Compound; System; Theory; Remark; Barrier height with respect to an intermediate [eV]; Reverse barrier from an intermediate [eV]; Energetic span δE, max(E_j − E_i) with state j after state i [eV]
otherwise clean Si(001)-2×1; "reaction AlCl2* → AlCl* + Cl* (decomposition of an adsorbed fragment; the group's Cl moves to a surface Si atom that is two bonds from its site, and its Al atom bonds to a surface Si atom that is three or more bonds from its site) at the two atoms of one dimer (Si-AlCl2 and Si-Cl), 2.36 nm² cell"; HSE06-D3(BJ)//r2SCAN+rVV10; "r2SCAN+rVV10 missed its lab check on barriers; the saddle may be that of another motion; the surface rearranged as it relaxed"; 0.32; 0.32; 0.32